When BaFe₂Ga₉ (P6/mmm) is calculated with r2SCAN, the ⟨q_Bader⟩(Ba) is 1.24 e, the ⟨q_Bader⟩(Fe) is -0.40 e and the ⟨q_Bader⟩(Ga) is -0.05 e.
We ran r2SCAN on IrTi (Amm2) and found that its ⟨q_Bader⟩(Ti) is 1.54 e and its ⟨q_Bader⟩(Ir) is -1.54 e.